Computed values

RPBE on r2SCAN geometries predicts that Be_Hf substitutional defect in amorphous Hf41Si11N48 (average over sites) (remark: not checked against measurements; a learned potential made the glass; some hops don't start from their lowest state; only 2 sites gave a value; sites were chosen for an easy hop of the host's atom) has a ΔE‡ for the hop into a neighboring Hf vacancy of 0.79 eV.